{"compound": "FeCoAl2", "space_group": "Fm-3m", "system": "(110) surface, 10.0 Å film", "method": "PBEsol", "average nearest-neighbour interatomic distance [angstrom]": 2.435, "separation of the film's two opposite outermost atomic planes [angstrom]": 8.196, "shortest nearest-neighbor distance [angstrom]": 2.407}
{"compound": "InGa2AsSb2(1 0 0) slab", "space_group": "Imm2", "system": "8.6 Å slab", "method": "r²SCAN", "ionization potential (IP) [eV]": 4.97}
{"compound": "BiSbTe2O7", "space_group": "C2", "method": "MACE-MPA-0+D3(BJ) (machine-learned potential)", "remark": "doubtful: the cell and its end members may not have kept one structure", "excess enthalpy over a mechanical mixture of C2/m Bi2Te2O7 and C2/m Sb2Te2O7 [meV atom⁻¹]": -4.309}
{"compound": "Sr5Ag2Zn", "space_group": "Fmmm", "system": "Y substituting for Sr (9-fold site), 1 in 20", "method": "r²SCAN", "density of states within about 0.4 eV of the Fermi energy [states/eV per atom]": 0.790}
{"compound": "cesium sodium iron chloride double perovskite(1 1 0) slab", "system": "10.9 Å slab", "method": "HSE06", "ionization potential (IP) [eV]": 7.45}
{"compound": "HfNi11P", "space_group": "C2/m", "method": "r²SCAN", "unit cell dimension a [angstrom]": 4.560, "lattice parameter b [angstrom]": 11.34, "cell parameter along the c axis [angstrom]": 5.979}
{"compound": "CuAg3Sb4S8", "space_group": "Pm", "method": "PET-MAD-S 1.6 (machine-learned potential)", "bulk modulus K [GPa]": 36}
{"compound": "AgCuIn2Se4", "space_group": "I-42m", "system": "Sb(Se), site fraction 1/16", "method": "PBEsol", "substitution energy E_sub [eV]": 1.30}
{"compound": "V5Cr3(1 1 0) slab", "space_group": "P4/mmm", "system": "8.2 Å slab", "method": "HSE06", "computed E_gap [eV]": 0.00}
{"compound": "CdZn3S4", "space_group": "Cm", "system": "Vac(S)× (site 3 of 4), pure-element reservoirs, 32-atom supercell", "method": "optB86b-vdW", "remark": "doubtful: it includes the strain energy of another functional's geometry", "defect formation enthalpy ΔHf [eV]": 3.99}
{"compound": "CaScCu2Ga2(11-20) slab", "space_group": "P-3m1", "system": "6.4 Å slab", "method": "vdW-DF", "vacuum work function [eV]": 3.59}
{"compound": "In5GaP5Sb", "space_group": "Pmm2", "system": "Vac(In)× (site 2 of 5), pure-element reservoirs, 24-atom supercell", "method": "PET-OMat-S (machine-learned potential)", "defect formation enthalpy ΔHf [eV]": 2.00}